First-principles data

## Al4Cr3 in I4/mmm, neutral Al-site vacancy (next to 8 Al and 6 Cr), 35 atoms/cell
rVV10 results
remark: doubtful: the result may owe much to the strain of another method's geometry
near-Fermi-level density of states (DOS, window half-width ≈ 0.4 eV): 0.765 states/eV per atom
spin polarisation of the electronic states near the Fermi level: -1.16 %
total spin moment per cell: 9.577 Bohr magnetons

## fluorite NpO2, (110) face, d_slab = 5.6 Å
DFT (r2SCAN) results
maximum spin magnetic moment on a single atom: 3.086 Bohr magnetons

## Cu3La4S4O4 in Fmm2, neutral Cu-site vacancy (site 2 of 2), supercell size: 30 atoms, reference: pure elements
DFT-PBEsol results
remark: doubtful: it relaxed to a cell whose proportions differ from the given one's by over 8%
formation energy E_f: 1.09 eV

## InAu2Mg3 in P4/mmm, (101) face, d_slab = 6.3 Å
hybrid DFT (HSE06) results
near-Fermi-level density of states (DOS, window half-width ≈ 0.2 eV): 0.394 states/eV per atom

## PtRhSr2N in P4/mmm, substitutional O on the N site, 1/6 substitution
DFT (r2SCAN) results
energy of substitution: -2.60 eV

## Ta2SrO6 in P-31m, (11-20) face, d_slab = 5.3 Å
DFT (r2SCAN) results
CBM depth below vacuum: 1.99 eV

## SrAl4O7 in C2/c, V substituting for Sr, 1 in 4
DFT (r2SCAN) results
total spin moment per cell: 3 Bohr magnetons
maximum spin magnetic moment on a single atom: 2.514 Bohr magnetons

## Ga6P5As in P31m, (10-10) face, d_slab = 17.4 Å
SOGGA results
remark: doubtful: it includes the strain energy of another functional's geometry
surface energy: 0.79 J/m^2